DFT results

1. CoBe₅ in F4̄3m, cubic: r²SCAN G 146 GPa, modulus of elasticity in tension 332 GPa, Poisson's coefficient ν 0.14, density ρ 3.61 g/cm^3, bulk modulus under hydrostatic loading 154 GPa, A_U 0.02 [observed: CoBe5 (phase not stated): density = 3.446 g/cm³ (X-ray density)]
2. MgRuP in P4/nmm: r²SCAN avg. Im ε_inter for λ from 800 to 2500 nm 7.5
3. C24H18N6 in P-1: r²SCAN+rVV10 effective mass of electrons at an angle of 6° to the crystallographic a axis 0.34 m_e, effective electron mass at 15° to the b* axis 2.9 m_e, effective mass of electrons along the ab-plane normal 31 m_e
4. Y₈GaP₃Se₄ in R3̄m, rhombohedral: r²SCAN enthalpy of formation -1.9 eV per atom
5. Pd8In2Sb in C2/m: r²SCAN 400–700 nm absorption cross section per volume of a sphere in water in the small-particle limit 23 μm²/μm³, 700–1350 nm absorption cross section per volume of a sphere in water in the small-particle limit 5.8 μm²/μm³
6. Y6PdBi2 in P-62m: r²SCAN+rVV10 average Bader charge of Y 1.24 e, average Bader charge of Pd -3.15 e, average Bader charge of Bi -2.15 e
7. InSbS₂ in R3̄m, rhombohedral: r²SCAN+rVV10 electric field gradient V_zz at In -0.45 ×10²¹ V/m², electric field gradient asymmetry η at the indium nucleus 0.00, In quadrupolar coupling constant C_Q (absolute value) 8.48 MHz, position of the highest-frequency peak in the indium NQR spectrum 1.41 MHz, electric field gradient V_zz at Sb 26.4 ×10²¹ V/m², electric field gradient asymmetry η at the antimony nucleus 0.00
8. C₁₆H₁₈CuO₁₀ in P1̄, triclinic: r²SCAN+rVV10 enthalpy of formation -0.5 eV per atom